Calculated properties

With HSE06 hybrid DFT, we obtain for CaS2 (calcium disulphide) (Immm, No. 71) (remark: without LO-TO splitting) a highest optical phonon frequency at Γ of 502 cm-1.